DFT results

According to r²SCAN, SnCa2Sr3S6 in P1, #1 (gap: HSE06, wavelength: 589, thickness: 500) has a computed Kane parameter Ep for the transition across the lowest direct bandgap of 4.22 eV.
According to r²SCAN+rVV10, SnMgP2 in I-42d, #122 has a computed Kane parameter Ep for the transition across the lowest direct bandgap of 3.63 eV and a computed offset of the absorption edge above Eg of 0.11 eV.
According to r²SCAN+rVV10, Al2GaAsS3 in Cm, #8 has a computed Kane parameter Ep for the transition across the lowest direct bandgap of 0.00 eV.
According to r²SCAN, GaSi2As in R3m, #160 has a computed Kane parameter Ep for the transition across the lowest direct bandgap of 1.46 eV.
At the r²SCAN level, LiBe2AlC2 in R3m shows a computed Kane parameter Ep for the transition across the lowest direct bandgap of 0.01 eV.
According to r²SCAN+rVV10, Ni3Rb2S4 in Fmmm, #69 has a computed Kane parameter Ep for the transition across the lowest direct bandgap of 0.02 eV.
At the r²SCAN+rVV10 level, ZnNa2K2P2 in R-3m, #166 shows a computed Kane parameter Ep for the transition across the lowest direct bandgap of 0.00 eV.
According to r²SCAN+rVV10, Cs2TeSe2 in Imm2, #44 (gap: HSE06, wavelength: 589, thickness: 500) has a computed Kane parameter Ep for the transition across the lowest direct bandgap of 0.00 eV.
At the r²SCAN level, BaTiAs2O8 in C2/m, #12 shows a computed Kane parameter Ep for the transition across the lowest direct bandgap of 0.00 eV.
According to r²SCAN, TiSb2O5 in Pbcn, #60 has a computed Kane parameter Ep for the transition across the lowest direct bandgap of 0.00 eV.
According to r²SCAN+rVV10, NbSnCl7 in Cm, #8 has a computed Kane parameter Ep for the transition across the lowest direct bandgap of 1.24 eV.
According to r²SCAN, AgBa2PF2 in P63/mmc has a computed Kane parameter Ep for the transition across the lowest direct bandgap of 1.81 eV.
At the r²SCAN+rVV10 level, Ag2HgI4 in I-4 shows a computed Kane parameter Ep for the transition across the lowest direct bandgap of 3.15 eV.
According to r²SCAN, MoMgBa2N4 in P3121, #152 has a computed Kane parameter Ep for the transition across the lowest direct bandgap of 0.06 eV.
At the r²SCAN level, KGeSiH in P3m1, #156 shows a computed Kane parameter Ep for the transition across the lowest direct bandgap of 13.53 eV and a computed offset of the absorption edge above Eg of 0.05 eV.
At the r²SCAN level, Hg3Sb2OF6 in C2, #5 shows a computed Kane parameter Ep for the transition across the lowest direct bandgap of 4.54 eV.
At the r²SCAN+rVV10 level, CuNaS in Cmcm, #63 shows a computed Kane parameter Ep for the transition across the lowest direct bandgap of 0.84 eV.
At the r²SCAN+rVV10 level, Pd2SBr2 in I41/amd, #141 shows a computed Kane parameter Ep for the transition across the lowest direct bandgap of 0.06 eV.
At the r²SCAN level, TiMgF6 in R-3, #148 shows a computed Kane parameter Ep for the transition across the lowest direct bandgap of 0.00 eV.
According to r²SCAN, delafossite CuTaN2 in R-3m has a computed Kane parameter Ep for the transition across the lowest direct bandgap of 1.71 eV.
At the r²SCAN+D4 level, GeSe2 in Pna21, #33 shows a computed Kane parameter Ep for the transition across the lowest direct bandgap of 0.06 eV and a computed offset of the absorption edge above Eg of 0.33 eV.
At the r²SCAN+rVV10 level, Cs2TeI2Cl4 in I4/mmm shows a computed Kane parameter Ep for the transition across the lowest direct bandgap of 2.92 eV.
According to r²SCAN, ZnCd3Li4P4 in I-42m, #121 (gap: HSE06, wavelength: 1550, thickness: 500) has a computed Kane parameter Ep for the transition across the lowest direct bandgap of 6.78 eV.
According to r²SCAN, KNaTeO3 in P-3 has a computed Kane parameter Ep for the transition across the lowest direct bandgap of 0.90 eV.